{"compound": "Ta₂Mo₃", "space_group": "No. 166", "method": "PET-OMat-S (machine-learned potential)", "bulk modulus B [GPa]": 230}
{"compound": "SrMgIn2Zn2", "space_group": "P-3m1", "method": "PET-OMAD-S (machine-learned potential)", "bulk modulus B [GPa]": 42}